Relaxed structures from a DFT study of interstitial H at the As core of the 30° Shockley partial in AlAs (F-43m)

They can include metastable forms and reference structures, such as a clean host or a free molecule. Learned potentials proposed many of the starting structures, and made any amorphous part.

The defect in the dipole's cell (Al288As288H, charge -3), relaxed in r2SCAN:
577
Lattice="21.4726 -19.6914 0.9582 20.3661 19.6914 -0.876 0 0 16.0645" pbc="T T T"
As 12.512 9.415 -0.374
Al 14.847 10.227 -0.253
Al 28.778 10.269 -0.315
As 17.218 6.139 -0.207
As 24.192 6.139 -0.177
Al 19.54 6.953 -0.174
Al 26.503 6.963 -0.232
As 19.518 9.413 -0.185
As 26.473 9.417 -0.234
Al 21.84 10.234 -0.179
As 14.873 12.692 -0.225
Al 24.168 13.522 -0.17
Al 24.259 3.682 -0.122
As 21.846 12.692 -0.14
Al 17.208 13.509 -0.148
As 17.266 15.968 -0.056
As 24.202 15.976 -0.084
Al 19.601 16.804 -0.029
As 12.856 -0.438 0.054
Al 12.959 -2.891 0.236
Al 26.904 -2.864 0.221
As 29.34 -6.957 0.386
Al 10.719 -6.184 0.417
As 10.683 -3.753 0.388
As 31.687 -3.599 0.371
Al 31.668 -6.086 0.475
As 8.402 -6.985 0.598
Al 6.157 -2.868 0.744
H 9.296 -0.594 0.728
Al 34.042 -2.82 0.83
As 6.286 -0.413 0.977
Al 4.012 0.411 0.982
As 41.233 -0.424 1.09
Al 38.951 0.413 1.143
As 34.202 -0.375 1.23
As 4.251 2.873 1.233
Al 6.63 3.633 1.339
As 6.665 6.115 1.408
Al 34.542 3.754 1.478
As 34.585 6.202 1.509
As 32.233 3.024 1.634
Al 9.008 6.914 1.564
Al 11.344 10.259 1.611
As 11.43 2.808 1.688
As 13.705 6.132 1.71
Al 29.955 7.022 1.654
As 29.94 9.462 1.672
Al 13.751 3.663 1.786
Al 27.722 3.69 1.826
As 20.712 6.136 1.84
As 27.664 6.149 1.769
Al 16.033 6.949 1.789
Al 23.027 6.955 1.831
As 16.022 9.413 1.767
As 22.997 9.41 1.825
Al 18.35 10.23 1.822
Al 25.313 10.232 1.785
As 25.303 12.681 1.824
As 30.074 -0.43 1.916
As 18.465 2.863 1.883
As 25.421 2.861 1.891
Al 20.776 3.678 1.897
As 18.366 12.691 1.86
Al 20.693 13.515 1.879
Al 23.07 16.812 1.947
As 16.322 -0.416 2.024
As 23.255 -0.422 2.032
Al 18.61 0.406 2.014
Al 25.558 0.404 2.001
As 20.741 15.973 1.967
Al 11.763 0.382 2.081
As 18.75 -16.814 2.215
Al 21.073 -15.989 2.186
Al 21.138 -6.149 2.244
As 14.139 -3.708 2.237
As 21.079 -3.692 2.168
Al 16.428 -2.872 2.168
Al 23.394 -2.878 2.177
As 9.556 -0.618 2.236
As 21.143 -13.526 2.255
Al 16.528 -12.686 2.305
Al 23.473 -12.713 2.273
As 16.532 -10.232 2.322
As 23.493 -10.249 2.289
Al 18.845 -9.419 2.281
Al 25.826 -9.447 2.343
As 18.823 -6.962 2.254
As 25.813 -6.981 2.301
Al 14.18 -6.158 2.309
As 28.094 -3.693 2.27
Al 30.416 -2.832 2.306
Al 32.204 0.672 2.302
Al 11.897 -9.441 2.422
As 11.884 -7.005 2.409
Al 28.139 -6.154 2.369
As 30.496 -10.288 2.474
As 32.836 -6.948 2.515
Al 9.578 -3.043 2.475
Al 7.248 -6.184 2.633
Al 35.18 -6.16 2.731
As 7.247 -3.75 2.726
As 35.233 -3.698 2.82
Al 37.589 -2.887 2.918
As 2.828 -0.416 2.97
Al 0.547 0.416 3.033
As 37.798 -0.431 3.129
Al 7.475 0.34 3.097
Al 35.503 0.373 3.224
As 7.815 2.8 3.362
As 35.658 2.855 3.446
Al 33.43 7.015 3.532
As 10.182 6.065 3.602
As 12.512 9.414 3.642
Al 10.191 3.565 3.652
Al 31.141 3.834 3.674
As 31.102 6.266 3.661
Al 12.506 6.931 3.697
Al 28.781 10.259 3.701
As 14.963 2.859 3.825
As 28.887 2.863 3.823
As 17.22 6.14 3.81
As 24.193 6.138 3.838
Al 19.541 6.953 3.843
Al 26.503 6.967 3.782
As 19.519 9.412 3.831
As 26.473 9.418 3.782
Al 14.845 10.232 3.764
Al 21.84 10.233 3.838
As 14.867 12.7 3.792
Al 24.166 13.52 3.85
As 21.949 2.858 3.916
Al 17.278 3.679 3.874
Al 24.254 3.681 3.892
As 21.846 12.69 3.877
Al 17.203 13.512 3.871
As 24.201 15.972 3.931
As 19.783 -0.416 4.037
As 26.688 -0.422 4.041
Al 15.168 0.402 4.026
Al 22.082 0.401 4.025
Al 28.989 0.385 3.961
As 17.256 15.973 3.968
Al 19.594 16.806 3.99
As 12.907 -0.438 4.103
As 22.222 -16.812 4.185
Al 17.596 -15.994 4.237
Al 24.569 -15.999 4.207
As 17.599 -3.69 4.185
As 24.576 -3.701 4.208
Al 12.979 -2.897 4.248
Al 19.902 -2.871 4.163
Al 26.895 -2.87 4.244
As 17.668 -13.528 4.3
As 24.633 -13.531 4.281
Al 19.986 -12.708 4.269
As 20.003 -10.245 4.288
Al 15.37 -9.416 4.338
Al 22.325 -9.431 4.292
As 15.347 -6.966 4.315
As 22.308 -6.97 4.262
Al 24.633 -6.161 4.293
Al 17.654 -6.144 4.259
Al 26.981 -12.748 4.369
As 27.001 -10.268 4.364
As 13.061 -10.234 4.421
As 29.343 -6.956 4.401
Al 10.739 -6.227 4.446
As 31.699 -3.592 4.382
Al 29.333 -9.439 4.46
Al 31.671 -6.084 4.489
As 10.731 -3.811 4.459
As 8.409 -6.995 4.616
Al 6.152 -2.854 4.778
Al 34.076 -2.852 4.833
Al 32.27 0.673 4.891
Al 3.991 0.405 5.002
As 6.249 -0.417 5.065
As 41.208 -0.42 5.107
Al 38.916 0.411 5.173
As 34.403 -0.443 5.265
As 4.252 2.868 5.252
Al 6.641 3.602 5.377
As 6.67 6.094 5.428
Al 34.563 3.759 5.474
As 34.592 6.205 5.519
Al 9.008 6.91 5.582
Al 11.343 10.258 5.627
As 11.436 2.788 5.71
As 32.274 3.003 5.654
As 13.706 6.128 5.726
Al 29.951 7.03 5.688
As 29.939 9.467 5.699
As 9.46 -0.573 5.771
Al 13.743 3.655 5.804
Al 27.713 3.693 5.816
As 27.66 6.152 5.783
Al 16.032 6.947 5.804
Al 23.03 6.956 5.847
As 16.022 9.412 5.781
As 23 9.412 5.841
Al 18.35 10.228 5.837
Al 25.316 10.237 5.802
As 25.312 12.687 5.84
As 18.467 2.865 5.901
As 25.413 2.862 5.904
Al 20.779 3.679 5.915
As 20.714 6.137 5.857
As 18.366 12.687 5.874
Al 20.692 13.513 5.893
As 30.268 -0.364 5.961
Al 18.619 0.408 6.035
Al 25.527 0.404 6.028
As 20.739 15.97 5.98
Al 23.066 16.81 5.96
As 16.333 -0.415 6.052
As 23.234 -0.425 6.054
Al 11.642 0.322 6.077
As 18.74 -16.816 6.232
Al 21.067 -15.99 6.201
As 21.076 -3.693 6.186
Al 16.431 -2.871 6.189
Al 23.389 -2.88 6.195
As 21.141 -13.526 6.27
Al 16.533 -12.682 6.32
Al 23.472 -12.712 6.288
As 16.533 -10.229 6.339
As 23.494 -10.246 6.304
Al 18.846 -9.417 6.297
As 18.821 -6.962 6.271
As 25.821 -6.972 6.316
Al 14.183 -6.154 6.329
Al 21.136 -6.149 6.261
As 14.143 -3.704 6.263
As 28.119 -3.672 6.283
Al 30.446 -2.795 6.319
Al 25.828 -9.442 6.358
As 11.893 -7.016 6.446
Al 28.15 -6.14 6.384
Al 9.564 -2.872 6.442
As 30.496 -10.291 6.49
Al 11.901 -9.447 6.45
As 32.833 -6.949 6.532
Al 7.257 -6.164 6.648
As 7.268 -3.733 6.742
Al 35.175 -6.16 6.756
As 35.219 -3.697 6.86
Al 37.572 -2.879 6.943
As 2.807 -0.419 6.984
Al 0.537 0.418 7.043
As 37.749 -0.419 7.177
Al 7.686 0.268 7.172
Al 35.454 0.437 7.305
As 7.836 2.771 7.395
As 35.656 2.897 7.473
Al 33.431 6.998 7.549
As 10.186 6.07 7.617
Al 10.191 3.57 7.659
Al 31.117 3.766 7.667
As 31.112 6.214 7.668
Al 12.507 6.933 7.711
As 12.513 9.416 7.658
Al 28.779 10.272 7.719
As 14.961 2.859 7.841
As 28.851 2.886 7.83
As 17.219 6.14 7.826
Al 26.504 6.964 7.801
As 19.518 9.412 7.848
As 26.475 9.418 7.799
Al 14.847 10.227 7.78
As 14.872 12.693 7.807
Al 29.021 0.436 7.913
As 21.953 2.859 7.935
Al 17.274 3.678 7.89
Al 24.259 3.683 7.91
As 24.193 6.14 7.856
Al 19.54 6.953 7.859
Al 21.84 10.234 7.854
As 21.845 12.69 7.892
Al 17.206 13.509 7.884
Al 24.165 13.522 7.863
As 24.196 15.973 7.946
As 26.722 -0.413 8.029
Al 15.137 0.401 8.035
As 17.262 15.968 7.975
Al 19.597 16.804 8.002
As 12.871 -0.433 8.097
As 19.781 -0.416 8.062
Al 22.078 0.402 8.051
As 22.219 -16.81 8.199
Al 24.567 -15.997 8.218
As 17.599 -3.691 8.206
As 24.582 -3.696 8.222
Al 19.901 -2.872 8.183
Al 17.602 -15.985 8.258
As 17.669 -13.521 8.317
As 24.632 -13.53 8.295
Al 19.988 -12.704 8.285
As 20.005 -10.242 8.304
Al 22.327 -9.428 8.307
As 15.347 -6.968 8.335
As 22.31 -6.967 8.277
Al 24.635 -6.157 8.306
Al 17.653 -6.146 8.278
Al 12.96 -2.883 8.264
Al 26.903 -2.864 8.253
Al 26.981 -12.749 8.379
As 27 -10.269 8.377
As 13.062 -10.249 8.444
Al 15.369 -9.419 8.356
As 29.34 -6.958 8.417
As 10.697 -3.758 8.431
As 31.687 -3.599 8.403
Al 29.332 -9.44 8.474
Al 10.726 -6.18 8.451
Al 31.667 -6.086 8.507
As 8.408 -6.984 8.632
Al 6.148 -2.858 8.785
Al 34.042 -2.82 8.862
As 6.228 -0.417 9.039
Al 3.976 0.414 9.003
As 41.223 -0.424 9.118
Al 38.944 0.413 9.173
As 34.204 -0.375 9.263
As 4.25 2.874 9.264
Al 6.644 3.611 9.378
As 6.668 6.102 9.439
Al 34.542 3.753 9.512
As 34.586 6.2 9.545
Al 9.008 6.914 9.594
Al 11.344 10.259 9.643
As 11.435 2.796 9.721
As 32.233 3.024 9.667
As 13.706 6.13 9.742
Al 29.956 7.023 9.687
As 29.941 9.464 9.705
As 9.422 -0.54 9.788
Al 13.741 3.657 9.819
As 27.665 6.15 9.802
Al 16.032 6.948 9.821
As 16.022 9.413 9.799
Al 25.315 10.239 9.816
As 30.075 -0.43 9.949
As 18.464 2.864 9.916
As 25.421 2.861 9.924
Al 20.775 3.679 9.93
Al 27.722 3.69 9.859
As 20.713 6.137 9.873
Al 23.028 6.957 9.864
As 22.999 9.412 9.857
Al 18.35 10.23 9.854
As 18.364 12.69 9.892
As 25.31 12.688 9.854
Al 20.691 13.514 9.91
Al 25.558 0.404 10.034
As 20.735 15.972 9.999
Al 23.062 16.813 9.974
As 16.313 -0.414 10.063
As 23.256 -0.422 10.067
Al 11.621 0.329 10.075
Al 18.603 0.407 10.051
As 18.747 -16.814 10.247
Al 21.069 -15.988 10.216
As 21.08 -3.691 10.203
Al 16.422 -2.869 10.204
Al 23.394 -2.878 10.211
As 21.142 -13.525 10.286
Al 16.528 -12.685 10.339
Al 23.472 -12.711 10.302
As 23.492 -10.247 10.319
Al 18.846 -9.418 10.314
As 18.823 -6.962 10.289
As 25.813 -6.98 10.331
Al 14.177 -6.148 10.344
Al 21.138 -6.149 10.277
As 14.133 -3.7 10.275
As 28.095 -3.693 10.302
Al 30.416 -2.832 10.338
Al 32.206 0.672 10.335
As 16.532 -10.231 10.356
Al 25.825 -9.445 10.371
As 11.882 -6.996 10.448
Al 28.139 -6.154 10.401
Al 9.55 -2.851 10.434
As 30.496 -10.288 10.505
Al 11.896 -9.433 10.459
As 32.836 -6.948 10.547
Al 7.256 -6.162 10.662
Al 35.18 -6.16 10.763
As 7.265 -3.733 10.751
As 35.233 -3.698 10.852
Al 37.589 -2.887 10.951
As 2.799 -0.415 10.995
Al 7.593 0.301 11.098
Al 0.527 0.418 11.065
As 37.8 -0.432 11.165
Al 35.505 0.372 11.258
As 7.819 2.787 11.405
As 35.659 2.854 11.479
As 10.183 6.07 11.632
Al 33.43 7.019 11.566
Al 10.184 3.57 11.665
Al 31.142 3.835 11.707
As 31.102 6.267 11.693
Al 12.506 6.933 11.726
As 12.513 9.416 11.674
Al 28.782 10.265 11.731
As 17.218 6.138 11.842
Al 26.504 6.969 11.814
As 26.474 9.421 11.814
Al 14.846 10.233 11.796
As 14.868 12.701 11.825
As 14.959 2.858 11.856
As 21.948 2.859 11.948
As 28.887 2.864 11.856
Al 17.273 3.676 11.906
Al 24.253 3.681 11.924
As 24.194 6.139 11.87
Al 19.539 6.952 11.875
As 19.518 9.411 11.863
Al 21.84 10.233 11.869
As 21.845 12.689 11.907
Al 17.203 13.513 11.903
Al 24.165 13.52 11.876
Al 15.12 0.399 12.048
Al 28.991 0.386 11.993
As 17.257 15.973 12.001
As 24.195 15.972 11.959
Al 19.594 16.807 12.023
As 12.847 -0.43 12.108
As 19.779 -0.416 12.071
As 26.69 -0.422 12.074
Al 22.079 0.401 12.059
As 22.216 -16.81 12.215
Al 24.563 -15.993 12.229
As 17.595 -3.688 12.22
As 24.577 -3.701 12.241
Al 19.899 -2.871 12.197
Al 17.596 -15.994 12.269
As 17.669 -13.529 12.332
As 24.631 -13.527 12.311
Al 19.987 -12.708 12.301
As 20.004 -10.245 12.32
Al 22.326 -9.431 12.324
As 15.345 -6.962 12.348
As 22.309 -6.97 12.294
Al 24.633 -6.161 12.324
Al 17.652 -6.143 12.293
Al 12.952 -2.88 12.277
Al 26.896 -2.87 12.277
Al 26.979 -12.741 12.389
As 27 -10.263 12.392
Al 15.37 -9.412 12.371
As 29.343 -6.955 12.433
As 10.684 -3.746 12.433
As 31.7 -3.591 12.415
As 13.061 -10.23 12.456
Al 29.334 -9.438 12.49
Al 10.72 -6.172 12.461
Al 31.671 -6.083 12.521
As 8.408 -6.989 12.644
Al 6.147 -2.868 12.79
Al 34.077 -2.852 12.866
Al 32.272 0.672 12.924
As 6.212 -0.417 13.009
Al 3.963 0.422 13.012
As 41.21 -0.42 13.149
Al 38.917 0.411 13.211
As 34.404 -0.443 13.299
As 4.246 2.879 13.278
Al 6.631 3.635 13.381
Al 34.564 3.758 13.507
As 6.664 6.117 13.452
As 34.593 6.205 13.551
Al 9.007 6.915 13.608
As 11.432 2.802 13.731
As 32.275 3.003 13.686
Al 29.951 7.032 13.719
As 29.939 9.471 13.729
Al 11.344 10.26 13.658
Al 13.743 3.659 13.833
Al 27.714 3.695 13.848
As 13.705 6.131 13.758
As 27.661 6.154 13.815
Al 16.032 6.948 13.835
As 16.023 9.413 13.813
Al 25.314 10.235 13.833
As 9.429 -0.549 13.922
As 18.464 2.863 13.933
As 25.414 2.862 13.936
Al 20.776 3.677 13.947
As 20.713 6.136 13.889
Al 23.028 6.955 13.879
As 22.999 9.411 13.873
Al 18.351 10.229 13.869
As 18.368 12.689 13.906
As 25.307 12.685 13.87
Al 20.694 13.515 13.925
As 30.269 -0.363 13.993
As 20.744 15.972 14.013
Al 23.072 16.813 13.991
As 16.309 -0.414 14.073
As 23.234 -0.426 14.085
Al 11.621 0.344 14.095
Al 18.603 0.406 14.064
Al 25.527 0.404 14.06
Al 21.066 -15.99 14.233
As 21.076 -3.694 14.218
Al 16.419 -2.87 14.219
Al 23.39 -2.88 14.227
As 18.74 -16.816 14.264
As 21.142 -13.526 14.303
Al 23.472 -12.711 14.319
As 23.495 -10.246 14.337
Al 18.847 -9.418 14.33
As 18.822 -6.962 14.303
As 25.822 -6.971 14.348
Al 21.136 -6.15 14.293
As 14.126 -3.699 14.288
As 28.12 -3.671 14.315
Al 16.534 -12.683 14.352
As 16.534 -10.23 14.37
Al 25.828 -9.44 14.388
Al 14.176 -6.148 14.359
Al 28.15 -6.139 14.416
Al 9.543 -2.876 14.449
Al 30.446 -2.795 14.351
As 30.496 -10.288 14.522
Al 11.894 -9.428 14.476
As 11.877 -6.989 14.461
As 32.834 -6.948 14.564
Al 7.252 -6.17 14.673
Al 35.176 -6.159 14.789
As 7.257 -3.739 14.763
As 35.221 -3.696 14.893
Al 37.574 -2.879 14.977
As 2.832 -0.415 15.023
Al 7.501 0.349 15.026
Al 0.553 0.416 15.082
As 37.75 -0.419 15.213
Al 35.456 0.437 15.339
As 7.806 2.808 15.406
As 35.657 2.897 15.505
As 10.181 6.069 15.65
Al 33.43 7.001 15.577
Al 10.181 3.571 15.672
Al 31.117 3.767 15.698
As 31.111 6.215 15.699
Al 12.506 6.932 15.742
Al 29.021 0.436 15.945
As 14.958 2.858 15.872
As 28.851 2.886 15.862
Al 17.274 3.677 15.922
As 21.952 2.858 15.966
As 19.778 -0.417 16.086
As 26.722 -0.413 16.061
Al 15.134 0.399 16.067
Al 22.076 0.401 16.08
As 22.22 -16.811 16.231
Al 24.565 -15.995 16.248
As 17.596 -3.692 16.232
Al 19.9 -2.873 16.212
Al 17.604 -15.986 16.291
As 17.67 -13.522 16.35
As 24.631 -13.528 16.329
Al 19.989 -12.705 16.318
As 20.006 -10.242 16.336
Al 22.328 -9.429 16.34
As 22.311 -6.968 16.31
Al 24.636 -6.158 16.339
Al 17.652 -6.146 16.308
As 24.583 -3.696 16.254
Al 26.978 -12.74 16.409
As 26.999 -10.263 16.41
Al 15.368 -9.42 16.385
As 15.345 -6.969 16.361
As 13.059 -10.245 16.466
Al 29.332 -9.439 16.507
